Calculated properties

| compound | symmetry | system | method | V/N [Å³ per atom] |
|---|---|---|---|---|
| ordered Mg0.25Zn0.75O | P-4m2, no. 115 | +3% biaxial strain in the (001) plane | vdW-DF2 | 13 |